Crystal & Case & Functional & Remark & Ru 3d5/2 binding energy shift relative to the substrate peak [eV] \\
\hline
clean RuAl(110) surface & surface Ru atom (bonded to 2 H, 6 Al and 4 Ru; 0.1 Å above the adsorbate-free surface's top heavy atom; one of 3 alike) beside reacted trisilylamine (split into H4NSi3 (on Al and Ru) and 5 × H (on Ru)), areal coverage of 1.00 per square nanometer & RPBE ΔSCF on r²SCAN+rVV10 geometries & its lab check passed, but had no case like this; other products may be lower & 0.05 \\